Computed values

formula & symmetry & case & theory & remark & result \\
\hline
MgO & - & manganese-on-magnesium substitution, charge +2, spin 3/2, about Oh symmetry, nucleus: O with 1 Mn at 1.93 Å and 5 Mg at 2.13 to 2.34 Å, 1.93 Å from the atom with the most spin, mean of 6 alike & PBEsol on HSE06 geometries & - & isotropic ¹⁷O hyperfine coupling a -0.48 MHz; axial ¹⁷O hyperfine coupling b (A∥ = a + 2b) 2.94 MHz; quadrupole coupling eQVzz/h of ¹⁷O -4.00 MHz; net spin on the atom (in its Voronoi cell) 0.035 electrons \\
θ-Al2O3 & - & magnesium-on-aluminum substitution complexed with a magnesium-on-aluminum substitution, charge +1, spin 3/2, on the Al site with 4 O at a mean 1.77 Å and the Al site with 6 O at a mean 1.93 Å, about C1 symmetry, nucleus: O with 2 Al at 1.82 to 1.92 Å and 1 Mg at 1.93 Å, 2.97 Å from the atom with the most spin & r2SCAN on HSE06 geometries & in a test radical the isotropic part was over 25% off the all-electron value & isotropic ¹⁷O hyperfine coupling a -28.6 MHz; axial ¹⁷O hyperfine coupling b (A∥ = a + 2b) -29.7 MHz \\
ordered Hf0.5Zr0.5O2 & Pc & tungsten-on-hafnium substitution complexed with a lanthanum-on-zirconium substitution, polar orthorhombic phase, Hf and Zr in alternate (001) planes, charge 0, spin 1/2, about C1 symmetry, nucleus: O with 1 W at 1.94 Å, 1 Zr at 2.24 Å and 1 Hf at 2.25 Å, 1.94 Å from the atom with the most spin & DFT-HSE06 & - & isotropic ¹⁷O hyperfine coupling a 0.15 MHz; axial ¹⁷O hyperfine coupling b (A∥ = a + 2b) -9.19 MHz; quadrupole coupling eQVzz/h of ¹⁷O 3.90 MHz; field-gradient asymmetry η 0.46; net spin on the atom (in its Voronoi cell) 0.060 electrons; net p spin on the atom (in its PAW sphere) 0.026 electrons \\
ZnO & - & oxygen vacancy complexed with a sulfur-on-oxygen substitution, charge +1, spin 1/2, about Cs symmetry, nucleus: O with 4 Zn at 1.94 to 1.99 Å, 4.73 Å from the atom with the most spin, mean of 2 alike & DD-PBE0 on HSE06 geometries & this charge is never the stable one & isotropic ¹⁷O hyperfine coupling a -15.1 MHz; axial ¹⁷O hyperfine coupling b (A∥ = a + 2b) -3.63 MHz; quadrupole coupling eQVzz/h of ¹⁷O -0.84 MHz; net spin on the atom (in its Voronoi cell) 0.023 electrons \\
monoclinic HfO2 & P21/c & interstitial copper complexed with a tin-on-hafnium substitution, charge +2, spin 1/2, about C1 symmetry, nucleus: O with 1 Cu at 1.90 Å and 3 Hf at 2.13 to 2.20 Å, 1.9 Å from the atom with the most spin & DD-PBE0 on HSE06 geometries & - & isotropic ¹⁷O hyperfine coupling a -31.2 MHz; axial ¹⁷O hyperfine coupling b (A∥ = a + 2b) -16.5 MHz; quadrupole coupling eQVzz/h of ¹⁷O -3.30 MHz; net spin on the atom (in its Voronoi cell) 0.090 electrons \\
monoclinic ZrO2 & P21/c & vanadium (V, which isn't a vacancy) on Zr's site, charge +2, spin 1/2, about C1 symmetry, nucleus: O with 1 V at 1.71 Å and 2 Zr at 2.28 to 2.45 Å, 2.6 Å from the atom with the most spin & PBEsol on HSE06 geometries & a lower, rearranged state exists & isotropic ¹⁷O hyperfine coupling a -2.73 MHz; axial ¹⁷O hyperfine coupling b (A∥ = a + 2b) -3.91 MHz; quadrupole coupling eQVzz/h of ¹⁷O -1.21 MHz; net spin on the atom (in its Voronoi cell) 0.022 electrons \\
monoclinic Ga2O3 & - & silver-on-gallium substitution, charge -1, spin 1/2, on the Ga site with 6 O at a mean 2.00 Å, about C1 symmetry, nucleus: O with 2 Ga at 1.81 to 1.90 Å and 1 Ag at 2.15 Å, 2.15 Å from the atom with the most spin & r2SCAN on HSE06 geometries & in a test radical the isotropic part was over 25% off the all-electron value & isotropic ¹⁷O hyperfine coupling a -49.4 MHz; axial ¹⁷O hyperfine coupling b (A∥ = a + 2b) -21.7 MHz \\
zircon-type HfSiO4 & - & titanium-on-hafnium substitution complexed with an aluminum-on-silicon substitution, charge +1, spin 1, about C1 symmetry, nucleus: O with 1 Si at 1.62 Å and 2 Hf at 2.11 to 2.35 Å, 2.71 Å from the atom with the most spin & DFT-HSE06 & - & isotropic ¹⁷O hyperfine coupling a -3.54 MHz; axial ¹⁷O hyperfine coupling b (A∥ = a + 2b) -4.15 MHz; quadrupole coupling eQVzz/h of ¹⁷O 3.13 MHz; field-gradient asymmetry η 0.74; net spin on the atom (in its Voronoi cell) 0.044 electrons; net s spin on the atom (in its PAW sphere) 0.001 electrons \\